* Li3As (111) (No. 221), 6.8 Å thick film: LDA (remark: doubtful: it includes the strain energy of another functional's geometry) specific surface energy 0.60 J/m2
* InGaO3 (0001) (No. 148), 19.1 Å thick film: GGA-PBE specific surface energy 1.01 J/m2
* phenacite-type Ge3N4 (0001), 6.2 Å thick film: MACE-MPA-0+D3(BJ) (machine-learned potential) specific surface energy 1.98 J/m2
* Sr2ZrTiO6 (100) (No. 87), 11.4 Å thick film: PET-OMat-S (machine-learned potential) specific surface energy 0.91 J/m2